DFT results

Within a fit to the RPA's screening (on r2SCAN's bands), Mg3InSb3 (C2221, orthorhombic) is found to have an inverse range of the screening of 1.07 Å⁻¹.